We ran r2SCAN+rVV10 on a Pb$_{\mathrm{Al}}$ center in potassium aluminum oxide (K$_{3}$AlO$_{3}$) [No. 12] (substituted fraction x = 1/4) and found that its substitutional energy is 6.42 eV.
When a Sc$_{\mathrm{Hf}}$ center in half-Heusler HfRhAs (substituted fraction x = 1/8) is calculated with DFT-PBEsol, the substitutional energy is 0.11 eV.
We ran DFT-r2SCAN on an Y$_{\mathrm{Sr}}$ center in Sr$_{2}$Zn$_{4}$AlSn$_{3}$ intermetallic [No. 115] (substituted fraction x = 1/8) and found that its substitutional energy is 0.42 eV.
When a Cd$_{\mathrm{In}}$ center in LiZrPdIn intermetallic [No. 216] (substituted fraction x = 1/8) is calculated with DFT-PBEsol, the substitutional energy is 1.06 eV.
We ran DFT-r2SCAN on a Ni$_{\mathrm{Mn}}$ center in barium strontium manganese oxide (BaSrMn$_{2}$O$_{5}$) [No. 123] (substituted fraction x = 1/8) (remark: not the ground state) and found that its substitutional energy is 2.43 eV.
When a Cl$_{\mathrm{S}}$ center in Nb$_{2}$W$_{2}$STe$_{7}$ [No. 156] (substituted fraction x = 1/4) is calculated with rVV10, the substitutional energy is 0.69 eV.
When Se substituting for Te in Zn4S3Te [Amm2] (1 in 4) is calculated with DFT-r2SCAN, the substitutional energy is -1.01 eV.
We ran r2SCAN+rVV10 on a Mn$_{\mathrm{Cr}}$ center in CrPt$_{6}$In intermetallic [No. 123] (substituted fraction x = 1/4) (remark: doubtful: it includes the strain energy of another functional's geometry) and found that its substitutional energy is -0.84 eV.